Calculated properties

zincblende Si$_{0.5}$Ge$_{0.5}$ | DFT-PBE | ΔE relative to I$\bar{4}$m2: -282.3 meV/atom
PbSn (Pm-3m) | PW91 (remark: doubtful: it includes the strain energy of another functional's geometry) | ΔE relative to I$\bar{4}$m2: -25.27 meV/atom